DFT results

We ran r2SCAN on substitutional N replacing O at the monoclinic HfO2 (110) twin boundary (substitutional on O, 0.3 Å off the boundary plane, supercell charge -1, area per solute 1.15 nm²) (remark: not checked against measurements; no finite-size charge correction) and found that its segregation energy from a substitutional site in bulk HfO2 (negative if bound) is 0.09 eV.
When an H atom (neighbours Ga at 1.62 Å (which has 3 O), Zn at 1.90 Å (4 O); nearest O at 2.62 and 2.65 Å) at an O vacancy holding two H (charge +2; as one H on metal and a hydroxyl; the missing O was bonded to 2 Ga and 1 Zn; nearest metals Ga at 1.7 Å, Zn at 2.1 Å, Ga at 2.9 Å, Ga at 3.1 Å and Zn at 3.3 Å) in amorphous indium gallium zinc oxide with an atomic ratio of In:Ga:Zn = 1:2:1 is calculated with HSE06 on r2SCAN geometries (remark: such values missed their lab check, which had only other elements; a learned potential made the glass; includes a lasting rearrangement of the glass), the quadrupole coupling C_Q of ²H is 0.078 MHz and the field-gradient asymmetry η is 0.11.